Ti4WMn5 (P4/mmm)
functional: rev-vdW-DF2
net magnetic moment μ: 0.00 μ_B/atom

tetragonal BaMn₂PBi (#107)
functional: r2SCAN
remark: not the ground state
net magnetic moment μ: 0.93 μ_B/atom

trigonal CoAg (#156), on the lattice of CoCu
functional: PBEsol
net magnetic moment μ: 0.74 μ_B/atom

tetragonal NbAu₆Ni (#123)
functional: WC
remark: doubtful: a missing or small moment may come from starting with too little spin, or none
net magnetic moment μ: 0.00 μ_B/atom